Computed values

Formula & Space group & System & Functional & N(E) within ~0.4 eV of E_F [states/eV per atom] \\
\hline
NbRhCoGa & I-4m2 & neutral Nb-on-Rh antisite defect (Nb_Rh), 32-atom simulation cell & HSE & 0.308 \\
Mg4CuIn & C2/c & - & optB88-vdW & 0.364 \\